formula & space group & case & functional & remark & result & measured \\
\hline
NdO$_{2}$TeTm & #107 & H$_\text{i}$ & r²SCAN, against HSE06's band edges & 4f levels left out & defect's donor level, below the conduction-band bottom 1.23 eV; defect's acceptor level, above the valence-band top 0.65 eV; defect's deepest level, from the nearer band edge 0.65 eV & - \\
Cu$_{2}$SiTe$_{3}$ & #9 & - & the study of doping limits (r²SCAN, against HSE06's band edges) & - & p-type doping limit above the valence-band top -0.70 eV; n-type doping limit below the conduction-band bottom 0.52 eV & - \\
CsAgZn12Al2 & Amm2 & - & r²SCAN+rVV10 & - & magnetic moment 0.0 μB/atom & - \\
Ag$_{2}$S$_{2}$SeSn & #36 & - & HSE & - & calculated least direct gap 1.04 eV & - \\
NNi$_{3}$ & #65 & - & r²SCAN & - & bulk modulus 216 GPa & - \\
CuS$_{3}$SmSr & #62 & (0 0 1)-oriented surface & r²SCAN & - & surface energy 0.7 J/m2 & - \\
Ge$_{2}$Ni$_{3}$Si & #14 & - & GGA-PBEsol & - & magnetic moment 0.0 μB/atom & - \\
Fe$_{6}$PdRu & #99 & - & r²SCAN & - & shear modulus 66 GPa; Young's modulus 178 GPa & - \\
Ta4Nb3WSi16 & P222 & (311) surface & r²SCAN & - & surface energy 1.9 J/m2 & - \\
SiOS3 & I-4 & - & HSE & - & calculated least direct gap 3.78 eV & - \\
N$_{6}$TaTi$_{4}$ & #12 & He$_\text{i}$ & r²SCAN & in a cell of 22 atoms & binding energy of one added He atom -1.07 eV; volume that one added He atom takes up 2.2 Å³ & - \\
MgPd4 & Cmmm & (151) surface & r²SCAN & - & work function 4.7 eV & - \\
La5Ni2PtGa2Si3BrF & P-3m1 & - & r²SCAN+rVV10 & - & formation energy -1.3 eV/atom & - \\
Ca$_{3}$GeTe$_{4}$ & #160 & (10-11)-oriented surface & r²SCAN+rVV10 & - & surface energy 0.4 J/m2 & - \\
B$_{2}$Mn$_{2}$Pt & #65 & - & r²SCAN & - & largest atomic moment 3.39 μB; magnetisation 0.00 T; size of the spin polarisation at Fermi level 0.00 %; lead of parallel spins over the best other order -120 meV per magnetic atom & - \\
TiTa2Au & P4/nmm & (001) surface & r²SCAN & on (001), O next to Ti, H to Au and Ti & energy of H2O's fragments side by side in r2SCAN -0.54 eV & - \\
Ge$_{2}$Si$_{2}$Sr$_{3}$Te & #121 & - & r²SCAN+rVV10 & - & volume 29 Å³/atom & - \\
O$_{8}$PSc$_{2}$V & #119 & - & r²SCAN & - & volume 11 Å³/atom & - \\
CsIr4Al3Ge & P4/nmm & (001) surface & r²SCAN+rVV10 & - & surface energy 0.1 J/m2 & - \\
Ta3B4 & Immm & - & r²SCAN & - & density 13.49 g/cm³; energy above competing phases 0 meV/atom; cohesive energy 7.77 eV/atom; states at Fermi level 0.24 per eV per atom & density = 13.6 g/cm³ (δ, orthorhombic, theoretical density) \\
MnSi$_{4}$V & #181 & (11-22)-oriented surface, NM calculation & r²SCAN & - & work function 4.4 eV & - \\
cubic FeGe & - & (2 0 1)-oriented surface & r²SCAN & - & surface energy 1.2 J/m2 & - \\
MgS & #160 & - & HSE06+D3 & - & calculated band gap 3.7 eV & - \\
Tl3InO6 & Ibca & - & HSE & - & calculated least direct gap 0.64 eV; calculated band gap with spin-orbit coupling 0.63 eV; density 9.62 g/cm³; energy above competing phases 7 meV/atom & - \\